{"formula": "Nb3TaN4", "sg": "Pmm2, no. 25", "case": "+1.5% uniaxial strain along [010]", "xc": "CHGNet 0.3.0+D3(BJ) (machine-learned potential)", "strain-induced change in total energy [meV/atom]": 2.056, "uniaxial stress σ (positive in tension) [GPa]": 3.880}
{"formula": "PbCaSb4O12", "sg": "P-31m", "case": "+2% uniaxial strain along [1-100]", "xc": "PET-MAD-S 1.6 (machine-learned potential)", "strain-induced change in total energy [meV/atom]": 2.941, "uniaxial stress σ (positive in tension) [GPa]": 3.397}
{"formula": "SiGe", "sg": "Cc, no. 9", "case": "-3% biaxial strain in the (010) plane, other dimensions held", "xc": "GFN1-xTB (tight binding)", "strain-induced change in total energy [meV/atom]": 26.13, "mean in-plane stress (negative in compression) [GPa]": -6.453}
{"formula": "SnGeSi2O8", "sg": "C2, no. 5", "case": "+2.4% biaxial strain in the (100) plane", "xc": "PBE", "strain-induced change in total energy [meV/atom]": 1.567, "mean in-plane stress (negative in compression) [GPa]": 0.903}
{"formula": "Ge3Si", "sg": "P-3m1", "case": "+1.6% uniaxial strain along [0001], other dimensions held", "xc": "Tersoff (force field)", "strain-induced change in total energy [meV/atom]": 2.930, "uniaxial stress σ (positive in tension) [GPa]": 2.642}
{"formula": "Sc4InN5", "sg": "R-3m", "case": "+3% biaxial strain in the (0001) plane", "xc": "PBEsol", "remark": "doubtful: two programs disagree under PBEsol", "strain-induced change in total energy [meV/atom]": 28.15}
{"formula": "NiAl", "sg": "R-3m, no. 166", "case": "+4.5% biaxial strain in the (0001) plane", "xc": "PET-MAD-S 1.6 (machine-learned potential)", "strain-induced change in total energy [meV/atom]": 31.25, "mean in-plane stress (negative in compression) [GPa]": 8.114}
{"formula": "K3SbTe4", "sg": "R3c, no. 161", "case": "-2.4% uniaxial strain along [11-20], other dimensions held", "xc": "MACE-MPA-0 (machine-learned potential)", "remark": "doubtful", "strain-induced change in total energy [meV/atom]": 1.146, "uniaxial stress σ (positive in tension) [GPa]": -0.380}
{"formula": "ScGeSe2I", "sg": "I-4m2, no. 119", "case": "-1.6% biaxial strain in the (001) plane", "xc": "LDA", "strain-induced change in total energy [meV/atom]": 3.269, "mean in-plane stress (negative in compression) [GPa]": -1.174}
{"formula": "CdSb", "sg": "Pbca, no. 61", "case": "+1.5% biaxial strain in the (001) plane", "xc": "PBE", "strain-induced change in total energy [meV/atom]": 2.885, "mean in-plane stress (negative in compression) [GPa]": 0.994}
{"formula": "TiSc2SiO7", "sg": "Cm, no. 8", "case": "-3.6% biaxial strain in the (001) plane, other dimensions held", "xc": "rigid-ion Morse (force field)", "strain-induced change in total energy [meV/atom]": 38.34, "mean in-plane stress (negative in compression) [GPa]": -14.99}
{"formula": "CuLi2NaO2", "sg": "I4mm, no. 107", "case": "-3% biaxial strain in the (001) plane", "xc": "PBEsol", "strain-induced change in total energy [meV/atom]": 6.682, "mean in-plane stress (negative in compression) [GPa]": -2.923}
{"formula": "GeSi5N8", "sg": "Pm, no. 6", "case": "-2% biaxial strain in the (001) plane", "xc": "PET-OMat-S (machine-learned potential)", "strain-induced change in total energy [meV/atom]": 12.13, "mean in-plane stress (negative in compression) [GPa]": -9.048}
{"formula": "stannite HgCu2GeS4", "sg": "I-42m, no. 121", "case": "+1% biaxial strain in the (001) plane", "xc": "r2SCAN", "strain-induced change in total energy [meV/atom]": 0.922, "mean in-plane stress (negative in compression) [GPa]": 0.814}
{"formula": "AlGa3P2As2", "sg": "Amm2, no. 38", "case": "-2.4% uniaxial strain along [010]", "xc": "PBE", "strain-induced change in total energy [meV/atom]": 5.099, "uniaxial stress σ (positive in tension) [GPa]": -2.965}
{"formula": "Ge3Si3N8", "sg": "Cc, no. 9", "case": "+1% biaxial strain in the (010) plane", "xc": "PET-OMAD-S+D3(BJ) (machine-learned potential)", "strain-induced change in total energy [meV/atom]": 2.719, "mean in-plane stress (negative in compression) [GPa]": 3.780}
{"formula": "Ga4CdMgO8", "sg": "F-43m, no. 216", "case": "+2% uniaxial strain along [110], other dimensions held", "xc": "GFN1-xTB (tight binding)", "strain-induced change in total energy [meV/atom]": 2.021, "uniaxial stress σ (positive in tension) [GPa]": 2.747}
{"formula": "TiZrBa2O6", "sg": "Amm2, no. 38", "case": "-0.5% uniaxial strain along [100]", "xc": "rigid-ion Morse (force field)", "remark": "doubtful", "strain-induced change in total energy [meV/atom]": 0.272, "uniaxial stress σ (positive in tension) [GPa]": -1.263}
{"formula": "PbCs2GeI6", "sg": "Fm-3m, no. 225", "case": "+2% biaxial strain in the (001) plane", "xc": "PET-OMat-S (machine-learned potential)", "strain-induced change in total energy [meV/atom]": 4.586, "mean in-plane stress (negative in compression) [GPa]": 0.729}
{"formula": "Zn6S5Se", "sg": "P3m1", "case": "-1% biaxial strain in the (0001) plane", "xc": "Stillinger-Weber (force field)", "strain-induced change in total energy [meV/atom]": 1.507, "mean in-plane stress (negative in compression) [GPa]": -1.218}
{"formula": "GaP", "case": "+1.2% biaxial strain in the (001) plane", "xc": "GFN1-xTB (tight binding)", "strain-induced change in total energy [meV/atom]": 2.104, "mean in-plane stress (negative in compression) [GPa]": 1.227}
{"formula": "ReNbS4", "case": "free-standing 2D crystal, +4.8% biaxial strain in its plane", "xc": "PBEsol", "strain-induced change in total energy [meV/atom]": 62.57, "mean in-plane stress (σ_xx + σ_yy)/2 (negative in compression) [N/m]": 6.709, "orientationally averaged effective hole mass (harmonic average) [m₀]": 1.174}
{"formula": "Mo2WN3", "sg": "Cmc2_1, no. 36", "case": "+1.5% biaxial strain in the (001) plane", "xc": "PET-OMAD-S (machine-learned potential)", "strain-induced change in total energy [meV/atom]": 7.960, "mean in-plane stress (negative in compression) [GPa]": 8.511}
{"formula": "TlGaPAs", "sg": "Pmm2", "case": "+1% uniaxial strain along [001]", "xc": "PBEsol", "strain-induced change in total energy [meV/atom]": 0.444, "uniaxial stress σ (positive in tension) [GPa]": 0.608}